Computed values

When C13H16Br2Zr [P-1, #2] is calculated with r2SCAN+rVV10, the stiffness matrix element C44 is 6.9 GPa, the stiffness matrix element C55 is 5.5 GPa, the stiffness matrix element C66 is 7.1 GPa, the stiffness matrix element C14 is -1.2 GPa, the stiffness matrix element C15 is -0.4 GPa and the stiffness matrix element C16 is 0.4 GPa.
We ran r²SCAN on Nb5Mo4Mn [P4/mmm] and found that its stiffness matrix element C11 is 340 GPa, its stiffness matrix element C12 is 117 GPa, its stiffness matrix element C13 is 117 GPa, its stiffness matrix element C33 is 337 GPa, its stiffness matrix element C44 is 47.2 GPa and its stiffness matrix element C66 is 51.6 GPa.
We ran r²SCAN on Sr4AlNbO8 [P2_1/c, #14] and found that its stiffness matrix element C44 is 52.1 GPa, its stiffness matrix element C55 is 53.2 GPa, its stiffness matrix element C66 is 50.6 GPa, its stiffness matrix element C15 is -1.7 GPa, its stiffness matrix element C25 is -6.1 GPa and its stiffness matrix element C35 is -1.0 GPa.
When Ti4Al2ON [P-3m1, #164] is calculated with r²SCAN, the stiffness matrix element C11 is 316 GPa, the stiffness matrix element C12 is 73.7 GPa, the stiffness matrix element C13 is 105 GPa, the stiffness matrix element C33 is 303 GPa, the stiffness matrix element C44 is 124 GPa and the stiffness matrix element C14 is -10.4 GPa.